crystal, space group, case, functional, remark, surface energy σ [J/m^2]
BaCu2P2, P4/nmm, "(100) surface, 4.2 Å film", r²SCAN+D3(BJ), -, 0.9
Ca₂Pd₃(100), "P4/mbm, tetragonal", 10.5 Å slab, HISS, doubtful: it includes the strain energy of another functional's geometry, 0.9
MgRhCoSi(110), "F-43m, cubic", 4.1 Å slab, r²SCAN, -, 1.5
CaCo₄Sn₆(001), "I-42m, tetragonal", 13.9 Å slab, r²SCAN, -, 1.0
ScRhAs(10-10), "P-62m, hexagonal", 17.0 Å slab, r²SCAN, -, 1.7
MgCdSTe(11-20), "R3m, rhombohedral", 4.3 Å slab, r²SCAN, -, 0.3
ordered Hf₀.₅Ti₀.₅Si₂(110), "Pmma, orthorhombic", 7.6 Å slab, N12, doubtful: it includes the strain energy of another functional's geometry, 2.1
ordered Mg₀.₅Zn₀.₅S(010), "Pnma, orthorhombic", 3.7 Å slab, HISS, doubtful: it includes the strain energy of another functional's geometry, 0.4
In3Ga2As4Sb, R3m, "(11-20) surface, 4.2 Å film", GGA-PBEsol, -, 0.4
Ag2Al3, R-3m, "(10-11) surface, 5.1 Å film", r²SCAN, -, 0.9
FrCdI3, C2/m, "(001) surface, 12.2 Å film", HSE03, doubtful: it includes the strain energy of another functional's geometry, 0.0
Co₂PdNi₃(100), "C2/m, monoclinic", 8.2 Å slab, r²SCAN+rVV10, doubtful: it includes the strain energy of another functional's geometry, 2.3
Sr6Rh2Ag, P-31m, "(10-10) surface, 12.7 Å film", HSE, doubtful: it includes the strain energy of another functional's geometry, 0.6
CoAl₃(0001), "P6₃/mmc, hexagonal", 15.0 Å slab, GGA-PBEsol, -, 1.7
SrNi₂P₂(100), "I4/mmm, tetragonal", 15.6 Å slab, MACE-MPA-0 (machine-learned potential), -, 1.1
Ca₃CuN₂O(110), "P4/mmm, tetragonal", 4.9 Å slab, BEEF-vdW, doubtful: it includes the strain energy of another functional's geometry, 0.7